Relaxed structures from a DFT study of Si on Hf's site next to interstitial H in HfSiO4 (I41/amd)

They can include metastable forms, forms that only their symmetry keeps from distorting, and reference structures, such as a clean host or a free molecule. Many lattices were held, and may come from another functional. Learned potentials proposed many of the starting structures, and made any amorphous part.

A supercell with the defect (1 H, 29 Hf, 120 O and 31 Si atoms, net moment 1 μB), relaxed in HSE06:
181
Lattice="9.8718 3.2906 8.9562 3.2906 -9.8718 -8.9562 -3.2906 9.8718 -8.9562" pbc="T T T"
O -0.021 0.435 -16.767
Si -0.005 1.643 -15.676
O 1.104 -1.538 -15.226
H 1.939 -1.055 -15.056
O 1.196 1.63 -14.585
Hf 3.293 1.581 -14.215
O 3.208 -0.349 -13.613
O -0.004 3.731 -13.1
Si 3.281 -1.654 -12.699
Hf 0.008 1.662 -12.681
O 2.084 -4.961 -12.263
O 4.512 1.666 -12.268
O 2.048 1.703 -12.25
O 2.066 -1.7 -11.591
O 4.497 -1.652 -11.592
Si 3.302 -4.949 -11.185
Si 3.285 1.645 -11.208
Hf 0.01 4.941 -11.211
O 0.002 0.439 -10.765
O 6.58 0.426 -10.806
O -0.025 2.875 -10.774
O 6.585 2.856 -10.792
O 3.299 -6.159 -10.102
O 3.303 -3.735 -10.109
O 3.273 0.43 -10.123
O 3.302 2.851 -10.109
Hf 3.3 -8.23 -9.702
Hf 3.289 -1.65 -9.718
Si 6.573 1.636 -9.719
Si -0.003 1.659 -9.697
Hf 3.313 4.912 -9.722
O 1.21 -1.642 -9.283
O 5.371 -1.649 -9.293
O 1.237 4.918 -9.317
O 5.376 4.936 -9.296
O -1.197 4.993 -9.273
O -1.329 8.182 -8.751
O 5.377 -4.923 -8.629
O 5.359 1.633 -8.635
O 7.778 1.639 -8.63
O 1.209 1.674 -8.614
Hf 3.315 -4.937 -8.21
Si 6.585 -1.651 -8.213
Hf 3.287 1.638 -8.219
Si 0.041 4.936 -8.232
Si 6.588 4.936 -8.212
O 3.3 -7.012 -7.795
O 3.291 -2.861 -7.801
O 3.288 -0.431 -7.802
O 3.299 3.719 -7.803
O 3.305 6.146 -7.813
O 0.194 6.194 -7.164
O 6.59 -2.86 -7.128
O 6.581 -0.437 -7.132
O 6.579 3.721 -7.133
O -0.005 3.77 -7.116
O 6.582 6.153 -7.133
Si 0.55 7.85 -6.996
Hf 6.591 -4.952 -6.716
Si 3.291 -1.646 -6.723
Hf 6.559 1.639 -6.731
Hf 0.002 1.659 -6.715
Si 3.305 4.93 -6.723
O 2.092 8.096 -6.369
O 2.085 -4.936 -6.305
O 4.51 -4.929 -6.309
O 2.074 1.647 -6.304
O 4.497 1.64 -6.309
O 8.612 1.621 -6.301
O 4.496 8.226 -6.327
O 2.079 -1.647 -5.637
O 4.506 -1.646 -5.642
O 8.678 -1.644 -5.636
O 2.094 4.929 -5.634
O 4.516 4.935 -5.641
O 8.65 4.936 -5.642
Si 3.3 -4.932 -5.229
Hf 6.59 -1.654 -5.238
Si 3.287 1.64 -5.223
Si 9.757 1.666 -5.172
Hf 6.588 4.93 -5.223
Hf 0.022 4.952 -5.175
Si 3.298 8.194 -5.233
O 6.59 -6.159 -4.834
O 6.597 -3.725 -4.813
O 0.003 0.433 -4.816
O 6.571 0.424 -4.813
O 0.007 2.858 -4.815
O 6.579 2.855 -4.811
O 6.585 7.016 -4.818
O 0.062 6.952 -4.743
O 9.88 -3.717 -4.15
O 3.287 6.994 -4.156
O 3.241 9.426 -4.19
O 3.295 -3.719 -4.149
O 3.289 0.427 -4.141
O 9.842 0.435 -4.133
O 3.298 2.853 -4.142
O 9.808 2.871 -4.103
Si 6.593 -4.956 -3.748
Hf 3.298 -1.644 -3.741
Hf 9.882 -1.646 -3.735
Si 0.005 1.645 -3.733
Si 6.577 1.638 -3.733
Hf 3.302 4.918 -3.729
Si 6.58 8.226 -3.729
O 5.377 -1.654 -3.337
O 1.216 -1.646 -3.311
O 7.808 -1.644 -3.325
O 1.23 4.889 -3.303
O 5.373 4.937 -3.319
O 7.797 4.947 -3.321
O 5.379 -4.943 -2.663
O 7.804 -4.947 -2.658
O 1.218 1.638 -2.651
O 5.354 8.218 -2.666
O 5.366 1.643 -2.649
O 7.786 1.631 -2.643
O 7.792 8.232 -2.643
Si 6.587 -1.652 -2.259
Hf 9.884 -4.944 -2.243
Hf 3.292 1.643 -2.225
Hf 9.878 1.649 -2.214
Si 6.587 4.944 -2.238
Hf 3.271 8.22 -2.241
O 3.324 -2.862 -1.847
O 9.885 -2.864 -1.832
O 3.335 -0.437 -1.819
O 9.887 -0.436 -1.828
O 3.306 3.72 -1.824
O 3.295 6.146 -1.837
O 6.6 -2.86 -1.166
O 6.574 -0.45 -1.157
O 6.59 3.728 -1.159
O 6.589 6.158 -1.156
O 6.514 10.292 -1.187
Si 3.219 -1.658 -0.762
Si 9.914 -1.651 -0.757
Hf 6.57 1.655 -0.754
Si 3.302 4.938 -0.747
Hf 6.579 8.236 -0.745
O 11.09 -4.932 -0.338
O 2.084 1.627 -0.341
O 4.506 1.645 -0.342
O 8.653 1.633 -0.328
O 4.507 8.223 -0.339
O 8.695 -1.648 0.325
O 11.107 -1.649 0.339
O 4.519 4.952 0.327
O 8.66 4.951 0.345
O 4.46 -1.737 0.365
Hf 6.685 -1.653 0.687
Hf 6.584 4.942 0.749
Hf 6.569 11.529 0.703
Si 3.296 1.633 0.761
Si 9.869 1.648 0.753
O 6.586 2.846 1.144
O 6.567 0.403 1.157
O 6.602 7.029 1.157
O 6.587 9.462 1.162
O 9.875 0.429 1.828
O 3.283 2.896 1.787
O 9.871 2.866 1.828
O 3.326 0.464 1.861
Hf 9.902 -1.646 2.25
Si 6.582 1.633 2.227
Si 6.601 8.244 2.237
O 5.382 4.938 2.642
O 7.803 4.941 2.649
O 7.802 1.632 3.299
O 5.384 1.658 3.321
O 7.824 8.271 3.311
Hf 9.871 1.649 3.728
Si 6.589 4.938 3.729
O 9.877 -0.436 4.14
O 6.595 3.725 4.809
Hf 6.564 1.646 5.204
O 8.652 1.642 5.603
O 8.663 4.944 6.301
Si 9.85 1.642 6.7
O 9.821 2.862 7.773
